* In0.875Ga0.125As0.375P0.625/In0.5625Al0.4375As heterojunction, coherently strained to (001)-oriented InP: HSE06+SOC electron barrier from the first layer into the second 0.319 eV, hole barrier from the first layer into the second -0.011 eV, calculated first layer's gap 0.985 eV, calculated second layer's gap 1.293 eV